{"compound": "alpha-MnC2O4·2H2O", "method": "r²SCAN+U+rVV10", "largest atomic moment [μB]": 4.28, "magnetisation [T]": 0.00, "lead of parallel spins over the best other order [meV per magnetic atom]": -4}
{"compound": "Ti2V2GaC3", "space_group": "P63/mmc, no. 194", "method": "r²SCAN", "calculated band gap [eV]": 0.0}
{"compound": "Gd4Cr4SiO20", "space_group": "I41/amd, no. 141", "system": "Cu(i)", "method": "r²SCAN", "remark": "may include the filling of a band", "binding energy of one added Cu atom [eV]": -0.05}
{"compound": "Sc2Ge3O9", "space_group": "R-3c", "method": "HSE06", "calculated band gap [eV]": 3.6}